compound  case  theory  remark  result
clean copper (111) surface  ordered monolayer of the amine C8H19N (R-NH2 → RNH2*, R = octyl), coverage 4.55 molecules nm⁻², 1 per surface cell  r²SCAN+rVV10 on rev-vdW-DF2 geometries  this kind of calculation missed its lab check; such changes were mostly too negative  overlayer-induced change in work function ΔW -2.90 eV
hydroxylated α-Al2O3(0001) (15.3 bridging OH/nm²)  ordered monolayer of the aminosilane C16H21NSi (O-H* + R-SiMe2(NMe2) → O-SiMe2R* + HNMe2, R = biphenyl-4-yl), coverage 3.41 molecules nm⁻², 2 per surface cell  r²SCAN+rVV10 on rev-vdW-DF2 geometries  this kind of calculation missed its lab check; such changes were mostly too negative; includes a rearrangement of the surface  vacuum level shift ΔE_vac on coating, excluding band bending 0.75 eV